First-principles data

- InGaZnO4 in the amorphous phase, O atom (bonded to 1 In, 1 Ga and 1 Zn; 1.87 Å from the defect) at interstitial H (charge -1; as a hydroxyl; nearest metals Ga at 2.4 Å, In at 2.6 Å, Ga at 2.7 Å, Zn at 2.8 Å and In at 3.3 Å): HSE06 on r²SCAN geometries (remark: such values missed their lab check; a learned potential made the glass; it may ionize in a larger cell; metals trap two of the electrons, and in HSE06 such forms are almost never as stable as charge +1) ¹⁷O quadrupolar coupling constant C_Q 4.11 MHz